Simulation summary

compound	system	method	remark	log10 of the forward rate constant in s⁻¹ at 200 °C, per site at unit coverages	log10 of the forward rate constant in s⁻¹ at 300 °C, per site at unit coverages	log10 of the forward rate constant in s⁻¹ at 400 °C, per site at unit coverages
surface reaction Mo(CH2CHCH2)4(ads) + H(ads) → Mo(CH2CHCH2)3(ads) + CH3CHCH2(ads) on Mo(110) bearing 11.4 preadsorbed H per nm²	surface cell area 1.75 nm²	harmonic transition-state theory on RPBE//rev-vdW-DF2	the barrier may be too high, as the path starts above the reactants' lowest state; an earlier saddle may be higher; may be too fast, as any rise to the separated fragments isn't counted	-8.8	-4.8	-2.1